According to r2SCAN, an Al atom occupying a C lattice site in 4H-carborundum (at a cubic (k) C lattice site, total spin moment 1 μB in the +4 charge state and 2 μB in the +3 charge state) (remark: it has rearranged away from the named sites; the spin is unsure; one charge would lose its carrier to a band; this method missed its lab check) has a (4+/3+) defect level above the top of the valence band of -0.06 eV and a (4+/3+) defect level below the bottom of the conduction band of 2.67 eV.
At the HSE06 level, the complex formed by a Sr atom occupying a Hf lattice site and a C atom occupying an O lattice site in ferroelectric orthorhombic hafnium dioxide (ground-state configuration in each charge state) (remark: not checked against measurements) shows a (+/0) defect level above the top of the valence band of 3.36 eV, a pressure derivative of the (+1/0) level position above the valence-band maximum of -11 meV/GPa and a rate of change with pressure of E$_C$ − E$_T$ for the (+1/0) level of 20 meV/GPa.